## VAl₃ (vanadium trialuminide) (I4/mmm), (103) face, outer planes as cut: V/Al/Al/Al at depths of 0.0/0.6/1.1/1.7 Å, axes: 3.8 × 3.8 × 8.3 Å
rev-vdW-DF2 results
remark: not checked against measurements
E_surf (at mid-range chemical potentials): 2.7 J m-2
E_surf (Al-poor limit): 2.5 J m-2
E_surf (Al-rich limit): 2.9 J m-2

## a free-standing (010) film of 7 cation layers cut from monoclinic (P21/c) Hf0.5Zr0.5O2, Hf and Zr in alternate planes, bare
LDA on r2SCAN+rVV10 geometries results
remark: not checked against measurements
E_surf (mean of both faces): 1.7 J m-2
energy measured from that of the bulk P21/c monoclinic structure: 396.1 meV per cation
abs. face-to-face vacuum-level offset: 0.03 eV

## freestanding rutile-type TiO₂ (P42/mnm) nanosheet with (001) faces and a thickness of 10 cation layers, double-sided adsorption, 4 NH₃ per side per (2×2) cell of 84 Å²
LDA on r2SCAN+rVV10 geometries results
remark: not checked against measurements
E_surf (mean of both faces, relative to the crystal and free NH3 at 0 K): 0.5 J m-2
total-energy change on adsorption per NH₃ added to the pristine slab (negative if stabilizing): -1.461 eV

## substrate-free (001) film of beta-Ga₂O₃ (C2/m) made up of 4 cationic layers, bare slab, Miller indices for a 12.2 × 3.0 × 5.8 Å cell
PBEsol on r2SCAN+rVV10 geometries results
remark: not checked against measurements; it may have no barrier to the lower form; only metastable
E_surf (mean of both faces): 1.6 J m-2
energy relative to the bulk β (C2/m) phase: 474.7 meV per cation
abs. face-to-face vacuum-level offset: 1.28 eV

## a free-standing (110) film of 5 cation layers cut from rutile (P42/mnm) SnO2, bare
PBEsol on r2SCAN+rVV10 geometries results
remark: not checked against measurements
E_surf (mean of both faces): 1.2 J m-2
E − E_bulk(rutile, P42/mnm): 315.7 meV per cation
abs. face-to-face vacuum-level offset: 0.00 eV

## substrate-free HfO₂ film 5 cation layers thick, cut parallel to the (-111) plane of the monoclinic P21/c crystal, both in-plane lattice parameters strained by -3%, bare faces
one-shot HSE06 on r2SCAN+rVV10 orbitals and geometries results
remark: not checked against measurements
E_surf (mean of both faces, relative to the equally strained crystal): 1.0 J m-2
energy with respect to strain-free monoclinic bulk (P21/c): 353.2 meV per cation
E_bulk(parent crystal, same strain) − E_bulk(monoclinic P21/c, unstrained): 105.7 meV per cation

## a free-standing (11-20) film of 10 cation layers cut from wurtzite (P63mc) GaN, with 1 HF taken up on each face per 29 Å² cell
LDA on r2SCAN+rVV10 geometries results
remark: not checked against measurements
E_surf (mean of both faces, relative to the crystal and free HF at 0 K): 0.6 J m-2
excess energy over bulk wurtzite (space group P63mc) and isolated HF at 0 K: 111.7 meV per cation
total-energy change on adsorption per HF added to the pristine slab (negative if stabilizing): -2.528 eV

## a free-standing (100) film of 4 cation layers cut from α-PbO2-type (Pbcn) GeO2, indexed on a 4.3 × 5.3 × 4.8 Å cell, bare
PBEsol on r2SCAN+rVV10 geometries results
remark: not checked against measurements
E_surf (mean of both faces): 1.6 J m-2
E − E_bulk(rutile, P42/mnm): 744.8 meV per cation
ΔE_bulk of the parent crystal vs. rutile (P42/mnm): 98.0 meV per cation
abs. face-to-face vacuum-level offset: 0.00 eV

## free-standing fluorite-type CeO₂ (Fm-3m) nanosheet with (110) faces and 8 cation layers, NH₃ coverage of 1 per 42 Å² on each side
LDA on r2SCAN+rVV10 geometries results
remark: not checked against measurements
E_surf (mean of both faces, relative to the crystal and free NH3 at 0 K): 1.0 J m-2
energy relative to the bulk cubic (fluorite, Fm-3m) phase and free NH3 at 0 K: 311.3 meV per cation
total-energy change on adsorption per NH₃ added to the pristine slab (negative if stabilizing): -0.995 eV

## substrate-free ZrO₂ film 8 cation layers thick, cut parallel to the (110) plane of the monoclinic P21/c crystal, both in-plane lattice parameters strained by +1.5%, bare faces
r2SCAN+rVV10 results
remark: not checked against measurements
E_surf (mean of both faces, relative to the equally strained crystal): 1.7 J m-2
energy with respect to strain-free monoclinic bulk (P21/c): 527.5 meV per cation
E_bulk(parent crystal, same strain) − E_bulk(monoclinic P21/c, unstrained): 15.4 meV per cation
abs. face-to-face vacuum-level offset: 0.00 eV

## IrSi (iridium monosilicide) (Pnma), (102) face, outer planes as cut: Si/Ir/Ir/Si at depths of 0.0/0.6/1.1/1.7 Å, axes: 5.6 × 3.3 × 6.3 Å
rev-vdW-DF2 results
remark: not checked against measurements
E_surf: 2.9 J m-2

## Al₃Sc (scandium trialuminide) (Pm-3m), (210) face, outer planes as cut: AlSc/Al2/AlSc/Al2 at depths of 0.0/0.9/1.8/2.7 Å
RPBE//rev-vdW-DF2 results
remark: not checked against measurements
E_surf (at mid-range chemical potentials): 1.5 J m-2

## a free-standing (10-10) film of 7 cation layers cut from wurtzite (P63mc) AlN, bare
r2SCAN+rVV10 results
remark: not checked against measurements
E_surf (mean of both faces): 2.6 J m-2
energy above the bulk wurtzite phase (P63mc): 363.3 meV per cation
abs. face-to-face vacuum-level offset: 0.00 eV

## CoSi (P213), (210) surface, outer planes as cut: CoSi/Co/Si/CoSi at depths of 0.0/0.2/0.3/0.4 Å
RPBE//rev-vdW-DF2 results
remark: not checked against measurements
E_surf: 1.8 J m-2

## Pd2Si (P-62m), (10-11) surface, outer planes as cut: Si/PdSi/Si/Pd at depths of 0.0/0.5/1.0/1.2 Å
r2SCAN+rVV10//rev-vdW-DF2 results
remark: not checked against measurements
E_surf (at mid-range chemical potentials): 1.9 J m-2

## Al (aluminum) (Fm-3m), (335) face, unreconstructed (111) vicinal
r2SCAN+rVV10 on rescaled PBEsol geometries results
remark: not checked against measurements
E_surf: 1.2 J m-2
experiment: Al (Fm-3m): mean surface energy 1.1 J/m² (300 K, approximate)